Task: estimate the PBE0 result for monoclinic MgP2O6 (C2/c).
Answer: calculated electronic band gap 8.51 eV